First-principles data

Al4SnGeTe2 in I-4, [110] axis strained uniaxially by +2.4% | MACE-MPA-0 (machine-learned potential) | cell volume per atom: 29.2 A^3/atom
Bi2GeTe4 in I-4m2 | DFT-r2SCAN | density: 7.070 g cm⁻³ | mean distance to the closest neighbouring atom: 3.044 Å | lattice constant a: 6.202 Å | lattice parameter c: 12.22 Å | mean Bi-site bond distance (CN = 6): 3.116 Å [observed: Bi2GeTe4 (trigonal, R-3m): density = 7.512 g/cm³ (X-ray density)]
VRhPtPd in P4mm | DFT-HSE06 | calculated VBM–CBM gap: 0.00 eV
TiW3S7Se in P3m1 | r2SCAN+D3(BJ) | E_form: -1.03 eV atom⁻¹
TiMnTe4 in P-3m1, (0001) in-plane biaxial strain of -1.5% | PBEsol+DMFT | largest local d moment surviving at long times in the paramagnet: 2.855 μB | max. d-shell μ_inst: 3.137 μB
TiIrSi in Pnma, [001] axis strained uniaxially by +1% | DFT-r2SCAN | longest Ti–neighbour distance in the first coordination sphere: 2.913 Å | average strain perpendicular to the loading direction: -0.325 %
Nb5Cd in Cmmm | DFT-PBEsol | near-Fermi-level density of states (DOS, window half-width ≈ 0.2 eV): 0.908 states/eV per atom | Hill shear modulus: 58.67 GPa | aggregate Young's modulus Y (VRH): 157.6 GPa | polycrystalline Poisson's ratio ν (Hill average): 0.343 | polycrystalline P-wave velocity: 5.227 km/s | polycrystalline transverse sound velocity: 2.555 km/s
PtAg3 in P63/mmc, initial space group P63/mmc | RPA@r2SCAN | relative total energy (I4/mmm phase taken as zero): 161.5 meV/atom